Simulation summary

CeOTe (No. 216) / PBE+D3(BJ) / hole effective mass (harmonic mean over directions) 1.241 mₑ
CsMgF3 (No. 221) / WC / hole effective mass (harmonic mean over directions) 1.256 mₑ